Computed values

[PBEsol] Si(001)-(2×1) surface terminated with hydrogen except at the reaction site, band of the twist of SiH2 bonded to Cl and Si (one mode per cell) at the reacting site after the step SiH2Cl2(g) → SiH2Cl* + Cl* (at the two atoms of one dimer (bare Si and bare Si)), lateral cell size 2.4 nm² (remark: the product may have lower forms): vibrational frequency in the harmonic approximation = 653 cm^-1
[rev-vdW-DF2] AlN(0001) surface with 75% of the surface Al sites terminated by NH2 and 25% by NH3, band of the antisymmetric deformation of NH3 bonded to Al (mixed with the scissor of NH2 bonded to Al; 7 modes per cell), lateral cell size 1.0 nm² (remark: the slab has an unscreened polarization field): harmonic freq. (intensity-weighted avg.) = 1606 cm^-1
[PBEsol] hydroxylated α-Al2O3(0001) slab bearing 15.3 bridging OH per square nanometer of surface, band of the O-H stretch of OH bonded to two Al (the lower in wavenumber of 2 such; one mode per cell) at the reacting site before the step O-H* + SiH2Cl2 → O-SiH2Cl* + HCl, lateral cell size 1.4 nm² (remark: such values missed their lab check in r2SCAN+rVV10): vibrational frequency in the harmonic approximation = 3674 cm^-1
[rev-vdW-DF2] α-cristobalite SiO2(101) slab bearing 4.9 single silanols (≡Si-OH) per square nanometer of surface, band of the O-H stretch of hydrogen-bonded OH bonded to Hf and Si (one mode per cell) at the reacting site after the step O-H* + HfCl4 → O-HfCl3* + HCl, lateral cell size 1.6 nm² (remark: such values missed their lab check in r2SCAN+rVV10; the product may have lower forms): vibrational frequency in the harmonic approximation = 3392 cm^-1